Simulation summary

| Compound | System | Functional | Remark | Infrared intensity (per cell, summed over both in-plane directions) [km/mol] |
|---|---|---|---|---|
| low-cristobalite SiO₂(101) (single-silanol coverage: 4.9 nm⁻²) | band of the rock of CH3 bonded to N (mixed with the antisymmetric N-C stretch of CH3 bonded to N; the 3rd highest in wavenumber of 3 such; 6 modes per cell) at the reacting site after the step Ge-O-H* + Hf(NMe2)4 → Ge-O-Hf(NMe2)3* + HNMe2 (earlier: GeCl4 binds at O-H and loses Cl as HCl, then H2O replaces the grafted group's Cl with OH, releasing HCl (three times)), 1.6 nm² cell | PBEsol | not checked against measurements; the product may have lower forms; rough, from few k-points | 30 |